Calculated properties

β-Ga2O3, Re on the Ga site, Ga site with 6 O ligands, mean bond length 2.00 Å, net spin moment 2 μB when the charge is +2 and 3 μB when it is +1; HSE06 (remark: such values missed their lab check); emission width at 0 K (electron capture at charge +2): 0.57 eV
monoclinic ZrO2 in P21/c, Mn on Zr's site, net spin 3 μB at charge 0 and 4 μB at charge -1; r2SCAN (remark: such values missed their lab check); emission width at 0 K (electron capture at charge 0): 0.58 eV